| compound | space group | functional | result |
|---|---|---|---|
| ordered Na0.4Li0.6N3 | P-1, #2 | r2SCAN | net magnetic moment 0.0 μB per atom |
| KCu3O4 | P4/mmm, #123 | a learned potential, on a structure that the potential relaxed and DFT didn't | volume by a learned potential, on a structure that it relaxed and DFT didn't 14.17 Å³ per atom; formation energy by a learned potential, on a structure that it relaxed and DFT didn't -0.906 eV per atom; energy above rivals by a learned potential, on a structure that it relaxed and DFT didn't 43 meV per atom |
| Cs2MoCl4 | P4/mmm, #123 | HSE06 | calculated band gap 3.4 eV |
| BaSnGe3O9 | P-6c2, #188 | r2SCAN+rVV10 | net magnetic moment 0.0 μB per atom |
| CrWF6 | C2/m, #12 | r2SCAN with spin-orbit coupling in second variation | orbital moment of the most magnetic atom in r2SCAN -0.013 μB |
| rock-salt KCl | Fm-3m | DD-r2SCANH | excess of the least direct gap over the band gap by DD-r2SCANH 0.00 eV |
| MnOsF7 | P3m1, #156 | r2SCAN+U | largest atomic moment 4.19 μB; magnetisation 0.16 T; lead of parallel spins over the best other order -41 meV per magnetic atom |
| Na2GeS3 | Cc, #9 | r2SCAN+rVV10 | calculated band gap 2.1 eV |